rhombohedral Mn₃TiO₆ in R3 / r2SCAN+U / ΔHf: -2.4 eV atom⁻¹
LiIO4 in P21/c / r2SCAN / ΔHf: -0.7 eV atom⁻¹
orthorhombic chlorosilane in Cmc2₁ / HSE06+D3 / ΔHf: -0.4 eV atom⁻¹
rhombohedral U₄BeBN₂ in R3m / r2SCAN / ΔHf: -0.7 eV atom⁻¹